{"compound": "MoNbCN", "space_group": "R3m", "method": "PBEsol", "ΔHf [eV/atom]": -0.55}
{"compound": "monoclinic BCoFe", "space_group": "Cm, No. 8", "method": "LAK", "remark": "doubtful: it includes the strain energy of another functional's geometry", "ΔHf [eV/atom]": -0.07}
{"compound": "PbGe2ZrTe5", "space_group": "P3m1", "method": "rev-vdW-DF2", "ΔHf [eV/atom]": -0.38}
{"compound": "trigonal MgN2Sn", "space_group": "P3m1, No. 156", "method": "PBE", "ΔHf [eV/atom]": -0.21}
{"compound": "orthorhombic N5Nb2Ru2Zr", "space_group": "Imm2, No. 44", "method": "PBEsol", "ΔHf [eV/atom]": -0.68}
{"compound": "rhombohedral AlGaIn2O6", "space_group": "R3, No. 146", "method": "PBE", "remark": "doubtful: it includes the strain energy of another functional's geometry", "ΔHf [eV/atom]": -1.89}
{"compound": "orthorhombic BaO6SrZr2", "space_group": "Pmm2, No. 25", "method": "r2SCAN", "remark": "doubtful: it includes the strain energy of another functional's geometry", "ΔHf [eV/atom]": -3.61}
{"compound": "hexagonal MoSe4Sn", "space_group": "P-6m2, No. 187", "method": "PBE+D3(BJ)", "ΔHf [eV/atom]": -0.29}
{"compound": "Ga2SeS", "space_group": "P-6m2", "system": "P-6m2 order with 0% unlike pairs", "method": "PET-OMat-S+D3(BJ) (machine-learned potential)", "ΔHf [eV/atom]": -0.63}
{"compound": "monoclinic Al6AsP3Sb2", "space_group": "Pm, No. 6", "method": "PBE", "remark": "doubtful: it includes the strain energy of another functional's geometry", "ΔHf [eV/atom]": -0.40}
{"compound": "tetragonal GeP4Si2Sn", "space_group": "I-4, No. 82", "method": "RPBE", "remark": "doubtful: it includes the strain energy of another functional's geometry", "ΔHf [eV/atom]": 0.10}
{"compound": "monoclinic AlInO3", "space_group": "Cm, No. 8", "method": "r2SCAN", "ΔHf [eV/atom]": -2.46}
{"compound": "rhombohedral S3SeSn2", "space_group": "R-3m, No. 166", "method": "WC", "ΔHf [eV/atom]": -0.49}
{"compound": "monoclinic BiNaO7V2", "space_group": "C2, No. 5", "method": "PBEsol", "ΔHf [eV/atom]": -2.16}
{"compound": "monoclinic Al2B3N3P2", "space_group": "Cm, No. 8", "method": "PET-OMat-S (machine-learned potential)", "ΔHf [eV/atom]": -0.59}
{"compound": "HfTiN2", "space_group": "C2", "method": "PET-MAD-S 1.6 (machine-learned potential)", "ΔHf [eV/atom]": -1.94}